DFT results

Q: What does DFT (LDA) give for orthorhombic caesium tin bromide (Pnma, No. 62)?
A: The hole eff. mass (directional harmonic avg.) is 1.002 m0.

Task: estimate the DFT-PBEsol result for anatase (titanium(IV) oxide) (-3% biaxial strain in (100), no Poisson relaxation).
Answer: hole eff. mass (directional harmonic avg.) 1.387 m0, strain-induced change in total energy 29.96 meV/atom and average in-plane stress (tensile positive) -15.01 GPa
In experiments on unstrained TiO2 (anatase, I41/amd), the hole mass is 0.8 m_e (298 K).

Task: estimate the DFT-PBE result for SrPbTi₂O₆ (Pmm2, No. 25) (remark: doubtful).
Answer: hole eff. mass (directional harmonic avg.) 1.447 m0

Task: estimate the DFT (LDA) result for La₃NbO₇ (Cmcm, No. 63) (uniaxial strain ε = -1.2% along [100]).
Answer: hole eff. mass (directional harmonic avg.) 2.150 m0, strain-induced change in total energy 1.152 meV/atom and uniaxial stress (+ tensile, − compressive) -2.057 GPa

Q: What does DFT-PBE give for Sb₂AsPO₁₀ (C2, No. 5) (uniaxial strain ε = -0.75% along [001])?
A: The hole eff. mass (directional harmonic avg.) is 2.335 m0, the strain-induced change in total energy is 0.639 meV/atom and the uniaxial stress (+ tensile, − compressive) is -1.666 GPa.

Task: estimate the DFT-PBEsol result for NaLiTa2O6 (R3) (remark: doubtful).
Answer: hole eff. mass (directional harmonic avg.) 2.164 m0

Q: What does WC give for ordered Sc₀.₅In₀.₅N (P4/mmm, No. 123) (ε = +1.5% along [001], all other strain components zero)?
A: The hole eff. mass (directional harmonic avg.) is 0.521 m0.

Q: What does PBEsol+D3(BJ) give for germanium(IV) oxide (GeO₂) (C2/c, No. 15) (+1% biaxial strain in (001), no Poisson relaxation) (remark: doubtful)?
A: The hole eff. mass (directional harmonic avg.) is 5.927 m0.

Task: estimate the DFT-PBEsol result for 8H-carborundum (+1.6% biaxial strain in (101̄0), no Poisson relaxation).
Answer: hole eff. mass (directional harmonic avg.) 0.631 m0, strain-induced change in total energy 8.939 meV/atom and average in-plane stress (tensile positive) 8.678 GPa
In the lab, SiC (6H, P63mc) shows a hole mass of 1 m_e (p-type, Hall measurements).

Task: estimate the DFT-PBE result for Sn₃GeSi₂N₈ (C2, No. 5) (uniaxial strain ε = -0.8% along [010]).
Answer: hole eff. mass (directional harmonic avg.) 1.589 m0, strain-induced change in total energy 0.312 meV/atom and uniaxial stress (+ tensile, − compressive) -0.923 GPa

Task: estimate the DFT-PBE result for Pb₂HfSnO₆ (P4/mmm, No. 123).
Answer: hole eff. mass (directional harmonic avg.) 1.721 m0

Q: What does DFT-PBEsol give for lanthanum pyrosilicate (La₂Si₂O₇) (P2₁/m, No. 11)?
A: The hole eff. mass (directional harmonic avg.) is 1.849 m0.

Task: estimate the r2SCAN+rVV10 result for lead(II) zirconate (PbZrO₃) (I4/m, No. 87) (lattice parameters set to PbTiO₃ values).
Answer: hole eff. mass (directional harmonic avg.) 1.321 m0

Task: estimate the DFT-PBE result for HfSnGe₂O₈ (Cmmm, No. 65).
Answer: hole eff. mass (directional harmonic avg.) 1.627 m0

Q: What does DFT-PBEsol give for a sheet of Cu2WS4 (+4% uniaxial strain in its plane, at right angles to a shortest lattice vector, other dimensions held)?
A: The hole eff. mass (directional harmonic avg.) is 0.573 m0, the strain-induced change in total energy is 10.91 meV/atom and the uniaxial stress (tension positive) is 2.099 N/m.

Task: estimate the r2SCAN+D3(BJ) result for rhombohedral dibismuth triselenide (R3̄m, No. 166).
Answer: hole eff. mass (directional harmonic avg.) 0.143 m0
Experimentally, it has a hole mass of 0.125 m_e.